According to LDA, Cr substituting for W in W2MoSi6 (Fmmm) (1 in 6) has an electronic DOS in a window of about ±0.4 eV centered on the Fermi energy of 0.150 states/eV per atom. At the LDA level, neutral antisite Nb on the Co sublattice (NbCo) in C15 Co2Nb (Fd-3m) (simulation box of 24 atoms) shows an electronic DOS in a window of about ±0.4 eV centered on the Fermi energy of 1.451 states/eV per atom and a maximum local spin moment of 0.003 μB. At the PBEsol level, the neutral W vacancy (VW) (next to 2 Mo and 6 W) in ordered W0.5Mo0.5 (C2/m) (simulation box of 24 atoms) shows an electronic DOS in a window of about ±0.4 eV centered on the Fermi energy of 0.585 states/eV per atom. According to PBE, Nb (Im-3m) has an electronic DOS in a window of about ±0.4 eV centered on the Fermi energy of 1.377 states/eV per atom. According to PBEsol, Sc substituting for Ca in CaCdPb (P-62m) (16.7% Sc) has an electronic DOS in a window of about ±0.4 eV centered on the Fermi energy of 0.308 states/eV per atom. According to rSCAN, a Cd dopant on a Ga site (CdGa) (next to 4 N) in AsGa4N2P (P3m1) (25% Cd doping) has an electronic DOS in a window of about ±0.4 eV centered on the Fermi energy of 0.230 states/eV per atom. At the r2SCAN level, neutral O at an interstitial site (O_i) in Ag3Zn (P63/mmc) (simulation box of 24 atoms) (remark: doubtful) shows an electronic DOS in a window of about ±0.4 eV centered on the Fermi energy of 0.234 states/eV per atom. At the r2SCAN level, C2NbSi (P3m1) shows an electronic DOS in a window of about ±0.4 eV centered on the Fermi energy of 0.334 states/eV per atom. According to r2SCAN+rVV10, A15 Nb3Ga (Pm-3n) has an electronic DOS in a window of about ±0.4 eV centered on the Fermi energy of 1.202 states/eV per atom. According to PBE, a F dopant on a N site (FN) in BLaNNi (P4/nmm) (25% F doping) has an electronic DOS in a window of about ±0.4 eV centered on the Fermi energy of 0.475 states/eV per atom. At the LDA level, B4TaZr (P6/mmm) shows an electronic DOS in a window of about ±0.4 eV centered on the Fermi energy of 0.232 states/eV per atom. According to optB88-vdW, a Ga dopant on an Al site (GaAl) (site 3 of 6) in Al6Cu3IrRu4 (Amm2) (16.7% Ga doping) has an electronic DOS in a window of about ±0.4 eV centered on the Fermi energy of 0.475 states/eV per atom.